Calculated properties

TaWGe (space group P31m), vanadium substitutional on tantalum, 1 in every 9 substituted by HSE => average DOS within approximately ±0.4 eV of the Fermi level 0.291 states/eV per atom
Rh4Ni (space group I4/mmm), neutral vacant nickel site, calculated in a cell of 25 atoms by r2SCAN+rVV10 => average DOS within approximately ±0.4 eV of the Fermi level 1.405 states/eV per atom
Pt5SSe4Te5 (space group P3m1) by SOGGA11 => average DOS within approximately ±0.4 eV of the Fermi level 0.404 states/eV per atom
Zr4InGe (space group P4/mcc), neutral antisite indium on the zirconium sublattice, calculated in a cell of 24 atoms by HSE => average DOS within approximately ±0.4 eV of the Fermi level 0.580 states/eV per atom